Within rev-vdW-DF2, Co(iPr-dad)2 adsorbed on Co/Si-terminated CoSi(100) precovered with 10.2 H per nm² (1.56 nm² cell, iPr-dad: 1,4-diisopropyl-1,4-diazabutadiene) is found to have a maximum C-C bond length within the adsorbate of 1.53 Å, a longest Co–N bond in the adsorbed species of 1.89 Å and a longest C–N bond in the adsorbed species of 1.48 Å.

the Σ9 (221)[1-10] STGB in fcc Ag (normal tensile loading at 0 K, zero lateral strain, bicrystal of 80 sites, 5.8 Å minimum width, 14 Å GB spacing, cutoff 450 eV) was studied in PBEsol (remark: not checked against measurements), where its last normal stress before it first gives way equals 8.7 GPa.

Within optB86b-vdW, monolayer SnS2 on a polar monolayer of α-In2Se3-type Ga2Se3 (1×1 on 1×1 cells, the polar layer strained to fit, as the polar layer's dipole switches from away from SnS2 to toward it) (remark: not checked against measurements; rough, as the gap is nearly or fully closed; sensitive to the choice of valence shells) is found to have an energy change ΔE of -0.55 meV/Å².

The reaction N-H* + SiMe4 → N-SiMe3* + CH4 (first ligand exchange) on β-Si3N4(0001) surface with 6.0 NH2/nm² and 6.0 NH/nm² (slab area 1.50 nm² per cell) was studied in r2SCAN+rVV10, where its ε_HOMO of the product slab relative to the vacuum level after removal of any volatile product equals -4.43 eV, its vacuum-aligned lowest empty level of the slab after reaction and purge of any gaseous product equals -0.64 eV and its μ_after − μ_before for the surface in this step (per cell, outward component, without any gaseous product) equals -0.15 e Å.